First-principles data

formula; symmetry; experiment; functional; remark; ΔHf [eV atom⁻¹]
monoclinic LuB₃O₆; #5; -; PBEsol; doubtful: it includes the strain energy of another functional's geometry; -2.76
monoclinic AlBN₂; #8; -; r2SCAN; doubtful: it includes the strain energy of another functional's geometry; -0.37
rhombohedral BaZnF₂Cl₂; #166; -; PBEsol; -; -2.06
cubic CdO; #225; formation enthalpy -258.4 kJ/mol (cubic, 298 K); r2SCAN; -; -1.26
rhombohedral HfNiSi₄; #166; -; MACE-MPA-0 (machine-learned potential); -; -0.34
trigonal PbGaSnH; #156; -; MACE-MPA-0 (machine-learned potential); -; 0.14
tetragonal TaCoAl₂; #119; -; MACE-MPA-0 (machine-learned potential); -; -0.19
trigonal Hf₃S₄Se₂; #156; -; SCAN; doubtful: it includes the strain energy of another functional's geometry; -1.68
cubic ordered Al₀.₇₅Ga₀.₂₅P; #215; -; PBE; -; -0.58
YScAlN3; C2/m; -; PW91; doubtful: it includes the strain energy of another functional's geometry; -1.72
MgCdNF; P3m1; -; SevenNet-0 (machine-learned potential); -; -0.96
monoclinic ordered Cd₀.₂₅Mg₀.₇₅O; #8; -; SevenNet-0 (machine-learned potential); -; -2.23
cubic TiNbCo₄; #216; -; PBE; -; -0.24
orthorhombic ZrTiGe₂Si₂; #22; -; r2SCAN; doubtful: it includes the strain energy of another functional's geometry; -0.44
hexagonal MoReTe₄; #187; -; PBE; doubtful: it includes the strain energy of another functional's geometry; 0.06
cubic Mg₄N; #221; -; revPBE; -; -0.23
Ta5WN6; P-31m; -; PBE; -; -0.82
trigonal HfMoCN; #156; -; PBE; doubtful: it includes the strain energy of another functional's geometry; -0.64
tetragonal MoMn; #123; -; PET-OMat-S (machine-learned potential); -; 0.11
tetragonal ordered Ta₀.₅Nb₀.₅N; #123; -; LDA; -; -1.37
orthorhombic Nb₂WMoO₈; #47; -; PBEsol; -; -2.30
2H delafossite AuAlO₂; -; -; MACE-MPA-0 (machine-learned potential); -; -2.00
trigonal MgSi₂; #164; -; PBE; -; 0.08
cubic InAg₃Li₄S₄; #215; -; MACE-MPA-0 (machine-learned potential); -; -0.60